DFT results

Task: estimate the DFT-PBE result for MgZnTe2 (P3m1) (+2% biaxial strain in the (0001) plane).
Answer: out-of-plane strain normal to (0001) -1.264 %